Calculated properties

| Crystal | Space group | System | Method | Lattice strain perpendicular to the (0001) planes [%] |
|---|---|---|---|---|
| Ge3SeTe2 | P3m1 | biaxially strained by +2.4% in the (0001) plane | HSE06 | -2.477 |
| Ba2CdTeO6 | R-3 | biaxially strained by +2.4% in the (0001) plane | r²SCAN | -1.856 |
| PtTiNb2S8 | P3m1 | +2.4% biaxial strain in the (0001) plane | r2SCAN+D3(BJ) | -1.681 |
| ordered Ga0.5Al0.5N | R3m | biaxially strained by +1% in the (0001) plane | r²SCAN | -0.380 |
| HfTiSe2Te2 | P3m1 | +2% biaxial strain in the (0001) plane | r2SCAN+rVV10 | -1.288 |
| ordered Si0.5Ge0.5 | R-3m | biaxially strained by +0.75% in the (0001) plane | r²SCAN | -0.264 |
| tungsten monohydride | P63/mmc | biaxially strained by -1.5% in the (0001) plane | r²SCAN | 1.175 |
| Be3Hg2ZnS6 | P3m1 | biaxially strained by -3.6% in the (0001) plane | r²SCAN | 1.763 |
| ZrTi2Pt3Si3 | P3m1 | biaxially strained by +1% in the (0001) plane | r²SCAN | -0.764 |
| ordered In0.4Al0.6N | R3m | biaxially strained by +1% in the (0001) plane | r²SCAN | -0.457 |
| In2Ga2STe3 | P3m1 | biaxially strained by -3% in the (0001) plane | r2SCAN+D3(BJ) | 1.784 |
| WTiSe3Te | P3m1 | -3% biaxial strain in the (0001) plane | rVV10 | 2.008 |
| Cd2Sc3InO8 | R-3m | biaxially strained by -2.4% in the (0001) plane | r²SCAN | 1.977 |
| Sb3Se2 | R-3m | biaxially strained by -1.2% in the (0001) plane | r²SCAN | 1.530 |
| magnesium telluride | R3m | biaxially strained by +0.5% in the (0001) plane | r²SCAN | -0.401 |
| CdZnIn4O8 | R3m | +1.6% biaxial strain in the (0001) plane | HSE06 | -1.472 |